Computed values

Task: estimate the RPBE at r2SCAN's lattice result for the carbon–tantalum complex (C$_{\mathrm{O}}$–Ta$_{\mathrm{Hf}}$) in m-HfO$_2$ (charge -1, at a 4-fold site of O, C1 symmetry).
Answer: C–Ta bond length at the defect 1.964 angstrom